With MS2, we obtain for AgGe₂P₃ (Imm2) a density of states within about 0.2 eV of the Fermi energy of 0.061 states/eV per atom. With PET-MAD-S 1.6 (machine-learned potential), we obtain for Ga6NP4As (P3m1) (at 5 GPa) an average volume per atom of 18.1 Å³ per atom. With DFT-HSE06, we obtain for Cd4S2SeTe (C2) a relative energy E_rel (reference: P4̄m2 ordering) of -4.839 meV/atom. Calculations on Zr₃Nb₂Pt (Cmmm) with SevenNet-l3i5 (machine-learned potential) yield a softest optical mode frequency at q = 0 (negative if unstable) of 44.27 cm^-1. Calculations on HgF (I4/mmm) with rev-vdW-DF2 yield a softest optical mode frequency at q = 0 (negative if unstable) of 42.98 cm^-1. Calculations on MgTaRu₂ (Fm3̄m) with N12 yield an optical reflectivity at a wavelength of 589 nm of 51.20 %, a RI at 589 nm of 3.949, an Im(ñ) at 589 nm of 2.807, a RI at 193 nm of 1.010 and an Im(ñ) at 193 nm of 2.655. With DFT-PBEsol, we obtain for Ti₇GaN₂ (Fm3̄m) a polycrystalline Poisson's ratio ν (Hill average) of 0.304, a longitudinal sound velocity v_l (polycrystalline) of 7.329 km/s, a polycrystalline shear wave velocity of 3.886 km/s and a Θ_D (elastic) of 539.7 K. Calculations on LiNbRhTl (F4̄3m) with DFT-PBEsol yield a second-order elastic constant C44 of 78.56 GPa, a polycrystalline Poisson's ratio ν (Hill average) of 0.330, a longitudinal sound velocity v_l (polycrystalline) of 4.598 km/s, a polycrystalline shear wave velocity of 2.314 km/s and a Θ_D (elastic) of 308.2 K.